Calculated properties

| Formula | Space group | Case | Method | Electron affinity [eV] |
|---|---|---|---|---|
| LuCu2O4(211) | I4_1/a | O termination above Cu, from the bulk band edges | HSE06 | 4.32 |